Computed values

r²SCAN run on Gd2Ni2Sn in Cmmm, No. 65 finished: calculated SOC-corrected band gap = 0.00 eV